Calculated properties

According to detailed balance with unit sticking on optB88-vdW//rev-vdW-DF2, Si2Cl6(ads) on CoSi2(110) with Co/Si termination (remark: the same calculation in rev-vdW-DF2 missed its lab check on binding energies) has a desorption rate constant at 200 °C, log10(k/s⁻¹) of 9.7, a desorption rate constant at 300 °C, log10(k/s⁻¹) of 10.9 and a desorption rate constant at 400 °C, log10(k/s⁻¹) of 11.7.

According to HSE06 hybrid DFT, D011 Al3Ni (remark: not checked against measurements) has a Fermi surface area (both spin channels included) of 20.2 Å⁻², a ⟨v_F⟩ of 8.75 ×10⁵ m/s and an electronic density of states at the Fermi energy, N(E_F) of 0.240 states/(eV atom).